Compound & System & Functional & Remark & XPS binding-energy shift of Zr 3d from the same atom's defect-free value [eV] \\
\hline
orthorhombic Hf0.5Zr0.5O2(100) on amorphous SiO2 & Zr atom (bonded to 6 O at 2.05 to 2.22 Å and 1 Cl at 2.40 Å; bonded to the added Cl; 1.7 Å into the orthorhombic Hf0.5Zr0.5O2 from the interface) at an O vacancy with added Cl (charge +1; 0.6 Å into the orthorhombic Hf0.5Zr0.5O2 from the interface) in a stack & r2SCAN ΔSCF on HSE06 geometries & atoms' shifts narrowly missed their lab check; one small model of the interface; the alloy is an ordered stand-in & 0.42 \\
amorphous ZrO$_2$ on an amorphous Al$_2$O$_3$ substrate & Zr atom (bonded to 7 O at 1.99 to 2.35 Å; 2.0 Å from the defect's centre; 2.4 Å into the amorphous ZrO2 from the interface) at an O vacancy (charge +2; 4.2 Å into the amorphous ZrO2 from the interface) in a stack & r2SCAN ΔSCF on HSE06 geometries & atoms' shifts narrowly missed their lab check; one small model of the interface; includes a wider rearrangement of the stack; atoms move off their sites & 0.20 \\